DFT results

MACE-MPA-0 (machine-learned potential) run on Cs2TaI6 [P-3m1] finished: formation energy = -1.11 eV per atom